2H-molybdenum sulfoselenide (space group P63mc) was studied in r²SCAN+rVV10, where its energy separation ΔE to the next valence band equals 0.33 eV.

Nb2RuAu (space group P4/mmm) was studied in r²SCAN, where its ε_2^inter(0.5 eV) equals 70, its ε_2^inter(0.75 eV) equals 55, its ε_2^inter(1 eV) equals 52, its ε_2^inter(1.25 eV) equals 41, its ε_2^inter(1.5 eV) equals 32 and its ε_2^inter(2 eV) equals 30.

ZrAs2Se (space group P4mm) was studied in r²SCAN+rVV10, where its EFG tensor eigenvalue V_zz for Zr equals 6.48 ×10²¹ V/m², its η of the EFG at Zr equals 0.01, its size of the Zr NMR quadrupolar coupling C_Q equals 27.6 MHz, its frequency of the uppermost Zr NQR line equals 8.27 MHz, its EFG tensor eigenvalue V_zz for As equals -24.7 ×10²¹ V/m² and its η of the EFG at As equals 0.01.

Within r²SCAN+rVV10, C11H10MoNO4Pt (space group P-1) is found to have a formation energy of -0.26 eV atom⁻¹.

Within r²SCAN, SrY2Ga2 (space group P4/mbm) is found to have a D(E_F) of 0.55 per eV per atom.

Within r²SCAN, Nb2CrCo3 (space group R-3m) is found to have a magnetic moment of 0.00 μB/atom.

Within r²SCAN+rVV10, Ba2PdBi6 (space group P-3m1) is found to have a reflectance at 450 nm of 57 %, a reflectance at 550 nm of 64 %, a reflectance at 633 nm of 66 % and a reflectance at 650 nm of 66 %.

Within r²SCAN+rVV10 shifted to the HSE06 gap, ZnSb2F12 (space group P-1) is found to have a direct optical absorption onset E_onset at 1 μm⁻¹ of 6.73 eV, a calculated onset energy in excess of the band gap E_g of 0.16 eV, a direct optical absorption onset E_onset at 10 μm⁻¹ of 7.47 eV, a linear absorption coefficient (direct transitions, 589 nm) of 0.00 per μm and an ideal PCE at 0.5 μm absorber thickness (direct transitions only) of 0.0 %.

Within r²SCAN+rVV10, CeThSe2 (space group I41/amd) is found to have a calculated E_gap with SO coupling of 0.00 eV.

Within r²SCAN, La4Pt3Ga (space group Pmm2) is found to have a first-neighbor distance r(Pt–Ga) of 2.83 Å and a first-neighbor distance r(La–Pt) of 3.02 Å.

Within r²SCAN shifted to the HSE06 gap, niobium(III) nitride (space group I41md) is found to have a calculated onset energy in excess of the band gap E_g of 0.36 eV, a direct optical absorption onset E_onset at 10 μm⁻¹ of 1.59 eV, a linear absorption coefficient (direct transitions, 589 nm) of 40 per μm and an ideal PCE at 0.5 μm absorber thickness (direct transitions only) of 19.8 %.

CaCu3Ge4O12 (space group Im-3) was studied in r²SCAN, where its onset of opposite-spin states below the top of the valence band equals 0.11 eV and its fully spin-polarised energy range at the bottom of the conduction band equals 0.44 eV.

Within r²SCAN+rVV10, CsRbCuP (space group P21/m) is found to have a P 3p orbital occupancy per atom of 4.7 and an occupied P 3p band centre relative to the VBM of -1.79 eV.

Ca3Pd3Cu2 (space group Cmcm) was studied in r²SCAN, where its average Bader volume per Ca atom equals 14.2 Å3, its average Bader volume per Pd atom equals 27.4 Å3 and its average Bader volume per Cu atom equals 18.4 Å3.

BaSn2 (space group Fd-3m) was studied in r²SCAN, where its position of the reflectivity dip equals 460 nm and its R at the reflectance dip equals 49 %.

Within r²SCAN, Ba2SrTeO6 (space group Fm-3m) is found to have a mean net atomic charge of Ba from Bader analysis of 1.61 e, a mean net atomic charge of Sr from Bader analysis of 1.59 e, a mean net atomic charge of Te from Bader analysis of 3.43 e and a mean net atomic charge of O from Bader analysis of -1.37 e.